Crystal  Method  Shortest interatomic distance to Cu at the equilibrium adsorption site (lowest in energy) [Å]  Adsorption height at the most stable site, measured from the clean surface's topmost atom [Å]  Bader charge at the preferred adsorption site [e]  Absolute Hirshfeld spin moment of the adatom at its most stable site [Bohr magnetons]  hcp versus fcc hollow energy difference, hcp minus fcc [eV]
single In adatom on the Cu(111) surface  r²SCAN+rVV10  2.69  2.24  0.41  0.00  0.016